Simulation summary

At the r2SCAN level, Nb₃C₂N in P6₃/mmc shows an atomic volume of 11.2 Å3/atom.

At the r2SCAN+U level, Ca₂Cu₃O₄Cl₂ in I4/mmm shows an atomic volume of 15.8 Å3/atom.